MgHgSi2S5O [P1] | WC | theoretical band gap E_g 0.73 eV